Simulation summary

| compound | space group | functional | remark | result |
|---|---|---|---|---|
| monoclinic In2Cu2Pd3 | #12 | DFT-LDA | - | density of states N(E) averaged over approximately EF ± 0.2 eV 0.349 states/eV per atom |
| orthorhombic Pt3Fe4Mn | #25 | GGA-PBEsol | not the ground state; doubtful | density of states N(E) averaged over approximately EF ± 0.2 eV 1.038 states/eV per atom; near-EF spin polarization -27.45 %; largest local spin magnetic moment μ_spin 2.819 μB |